- a-InGaZnO4 (cooling rate 270 K/ps), O atom (bonded to 2 In and 1 Zn; 2.98 Å from the defect) at an O vacancy with one H 3.5 Å away (charge -1; as H on metal; the missing O was bonded to 1 In and 3 Zn; the metals nearest to the vacant site are In at 1.6 Å, In at 1.8 Å, Zn at 2.0 Å, Zn at 3.6 Å and In at 3.9 Å): HSE06 on r²SCAN geometries (remark: such values missed their lab check; a learned potential made the glass; metals trap two of the electrons, and in HSE06 such forms are almost never as stable as charge +1; includes a lasting rearrangement of the glass) ¹⁷O C_Q 4.24 MHz
- gallium zinc oxide (amorphous, 1 Ga per 1 Zn), O atom (bonded to 1 Ga and 3 Zn; 2.89 Å from the defect) at interstitial H (charge -1; as a hydroxyl; nearest metals Zn at 2.5 Å, Ga at 2.5 Å, Zn at 2.5 Å, Ga at 2.6 Å and Ga at 3.0 Å): HSE06 on r²SCAN geometries (remark: such values missed their lab check; a learned potential made the glass; metals trap two of the electrons; includes a lasting rearrangement of the glass) ¹⁷O C_Q 4.73 MHz
- indium gallium oxide (amorphous, 1 In per 2 Ga), O atom (bonded to 2 In and 1 Ga; 3.98 Å from the defect) at an O vacancy holding one H (charge +1; as H on metal; the missing O was bonded to 2 In and 2 Ga; nearest metals Ga at 1.9 Å, In at 2.1 Å, In at 2.3 Å, Ga at 2.5 Å and Ga at 3.7 Å): LAK on r²SCAN geometries (remark: such values missed their lab check; a learned potential made the glass; the structure isn't a minimum in HSE06) ¹⁷O C_Q 5.13 MHz
- indium gallium oxide (amorphous, 1 In per 5 Ga), O atom (bonded to 2 Ga; to 3 Ga without the defect; 2.31 Å from the defect) at an O vacancy (charge +2; the missing O was bonded to 3 Ga; nearest metals Ga at 1.6 Å, Ga at 2.4 Å, Ga at 3.1 Å, In at 3.3 Å and Ga at 3.6 Å): r2SCAN meta-GGA (remark: such values missed their lab check; a learned potential made the glass; includes a lasting rearrangement of the glass; the sign means little, as η is near 1) ¹⁷O C_Q -5.56 MHz, quadrupole asymmetry parameter η 0.92
- amorphous In-Ga-Zn oxide (In:Ga:Zn = 3:1:2), O atom (bonded to 2 In and 1 Ga; 3.59 Å from the defect) at an O vacancy (charge +2; the missing O was bonded to 2 In, 1 Ga and 1 Zn; nearest metals In at 1.9 Å, Ga at 2.0 Å, In at 2.6 Å, In at 2.9 Å and Zn at 3.2 Å): r2SCAN meta-GGA (remark: such values missed their lab check; a learned potential made the glass; includes a lasting rearrangement of the glass; the sign means little, as η is near 1) ¹⁷O C_Q -4.92 MHz, quadrupole asymmetry parameter η 0.93
- indium zinc oxide (amorphous, 1 In per 2 Zn), O atom (bonded to 4 Zn at 1.94 to 2.01 Å), defect-free, quenched sample 5: LAK on r²SCAN geometries (remark: such values missed their lab check; a learned potential made the glass) ¹⁷O C_Q 1.94 MHz
- amorphous-phase In2O3, O atom (bonded to 4 In; 3.99 Å from the defect) at interstitial H (charge -1; as a hydroxyl; nearest metals In at 2.6 Å, In at 2.7 Å, In at 2.8 Å, In at 2.8 Å and In at 2.9 Å): r2SCAN meta-GGA (remark: such values missed their lab check; a learned potential made the glass; metals trap two of the electrons, and in HSE06 such forms are almost never as stable as charge +1; includes a lasting rearrangement of the glass) ¹⁷O C_Q -1.59 MHz, quadrupole asymmetry parameter η 0.60
- amorphous indium gallium zinc oxide with an atomic ratio of In:Ga:Zn = 1:1:2, O atom (bonded to 1 Ga and 2 Zn; 1.80 Å from the defect) at interstitial H (charge -1; as a hydroxyl; nearest metals Zn at 2.5 Å, Zn at 2.6 Å, Ga at 2.7 Å, In at 2.9 Å and Zn at 3.0 Å): r2SCAN meta-GGA (remark: such values missed their lab check; a learned potential made the glass; metals trap two of the electrons, and in HSE06 such forms are almost never as stable as charge +1; includes a lasting rearrangement of the glass) ¹⁷O C_Q -3.91 MHz, quadrupole asymmetry parameter η 0.63